Calculated properties

Calculations on the band of the O-H stretch of OH bonded to Si (one mode per cell) at the reacting site after the step O-H* + SiMe3(NMe2) → O-SiMe3* + HNMe2 on α-cristobalite SiO2(101) with 4.9 single silanols per nm² (1.6 nm² cell) with DFT-PBEsol (remark: such values missed their lab check in r2SCAN+rVV10; the product may have lower forms) yield a ν̃_harm of 3713 cm⁻¹.